Computed values

According to r2SCAN, an H interstitial near the Al2O3/In0.5Ga0.5As(110) interface (0.3 Å into the amorphous Al2O3 from interface 2, the lower (110) face of In0.5Ga0.5As against Al2O3, bonded to 1 As at charge +1, bonded to 1 As at charge -1) (remark: one site in one model; shallow levels aren't counted) has a thermodynamically stable charge state for all Fermi levels in the In0.5Ga0.5As gap of 1 e.